| crystal | symmetry | case | theory | remark | result |
|---|---|---|---|---|---|
| KScHf$_2$O$_6$ | Amm2, orthorhombic | - | r2SCAN meta-GGA | - | volume per atom 13.6 Å3/atom |
| In$_2$GaAlO$_6$ | R3, rhombohedral | - | DFT (PBEsol) | - | reciprocal of the direction-averaged inverse hole effective mass 1.866 m₀ |
| Sr$_2$TiNbO$_6$ | P4/mmm, tetragonal | - | DFT (PBE) | - | length of lattice vector a 4.004 Å; cell parameter along the c axis 8.005 Å; ρ 5.332 g/cm³; avg. NN distance r$_{NN}$ 2.149 Å |
| cubic titanium dioxide | Fm$\bar{3}$m, cubic | - | r2SCAN meta-GGA | doubtful: it includes the strain energy of another functional's geometry | energy relative to anatase 276.1 meV per atom |
| YInO3 | R32 | - | r2SCAN meta-GGA | - | G$_{VRH}$ 63.71 GPa; Young's modulus (Voigt–Reuss–Hill average) 168.9 GPa; stiffness matrix element C11 272.1 GPa; stiffness matrix element C12 140.5 GPa; stiffness matrix element C13 112.6 GPa |
| Ga$_4$NPAs$_2$ | P$\bar{4}$2m, tetragonal | under 2 GPa | r2SCAN meta-GGA | doubtful | density of states within about 0.2 eV of the Fermi energy 0.032 states/eV per atom |
| CaHfAu$_2$Sn$_4$ | P4/mmm, tetragonal | - | DFT (PBEsol) | - | formation energy from the elements -0.39 eV/atom |
| Ga3AlO6 | Cm | -1.5% biaxial strain in the (010) plane | DFT (PBEsol) | - | strain energy 5.622 meV per atom; average in-plane stress (σ$_{xx}$ + σ$_{yy}$)/2 (tensile > 0) -5.546 GPa |
| BaC8 | Fddd | - | r2SCAN meta-GGA | - | density of states within about 0.4 eV of the Fermi energy 0.177 states/eV per atom |
| Tl$_4$MnF$_7$ | I$\bar{4}$m2, tetragonal | - | PBE+U | - | formation energy from the elements -2.21 eV/atom |
| ZrSnS4 | P-4m2 | - | DFT (PBEsol) | - | ρ 4.458 g/cm³; avg. NN distance r$_{NN}$ 2.510 Å; length of lattice vector a 4.348 Å; cell parameter along the c axis 6.663 Å; mean distance d$_{avg}$ of the 2 nearest atoms from the S site 2.510 Å |
| In$_2$GaP$_2$As | Imm2, orthorhombic | - | r2SCAN meta-GGA | - | theoretical smallest direct gap 0.790 eV |